Computed values

The neutral Nb_W defect in TaNbW₂ (space group P2/m) (32-site supercell, all Δμ = 0 relative to the elemental phases) was studied in SevenNet-l3i5 (machine-learned potential), where its formation energy equals -0.02 eV.